Crystal, Symmetry, Method, Result
Fr2PuO5, P4/mmm, r2SCAN+rVV10 shifted to the HSE06 gap, long-wavelength index of refraction 1.92; clamped-ion dielectric permittivity ε(∞) 3.67; refractive index at a wavelength of 589 nm 2.04; zero-frequency electronic birefringence Δn(0) 0.047; 589 nm birefringence 0.126; direct absorption edge (α = 1 μm⁻¹) 2.28 eV
KMgAlCl6, P-31c, hybrid DFT (HSE06), computed minimum vertical gap between the valence and conduction bands 6.73 eV; computed band gap with SOC 6.64 eV
Ra3Y2MoO9, P-3m1, DFT (r2SCAN), ΔE_f -3.1 eV atom⁻¹
Ni5Pt7, P-1, DFT (r2SCAN), mean Bader atomic volume of nickel 10.2 Å3; mean Bader atomic volume of platinum 16.1 Å3
ordered K1.5Li0.5PbO3, C2/m, hybrid DFT (HSE06), computed E_gap 2.8 eV
La6RuRhPt2, R3, DFT (r2SCAN), "plasma energy 2.29 eV; rms Fermi velocity ⟨v_F²⟩^(1/2) 2.90 ×10⁵ m/s; product of resistivity and mean free path 29.3 ×10⁻¹⁶ Ω m²; ħω_p,min 2.29 eV; max. plasma freq. 2.30 eV; figure of merit ρλ along the optimal transport axis 28.7 ×10⁻¹⁶ Ω m²"
Y2PtAu, Pmc21, DFT (r2SCAN), "plasma energy 3.43 eV; rms Fermi velocity ⟨v_F²⟩^(1/2) 4.34 ×10⁵ m/s; product of resistivity and mean free path 19.1 ×10⁻¹⁶ Ω m²; ħω_p,min 3.06 eV; max. plasma freq. 3.97 eV; figure of merit ρλ along the optimal transport axis 14.0 ×10⁻¹⁶ Ω m²"
Rb2Pu2ZrSe6, C2/m, r2SCAN+rVV10, m_h* along a 0.28 m₀; hole mass along the b-axis 0.86 m₀; effective hole mass along the ab-plane normal 25 m₀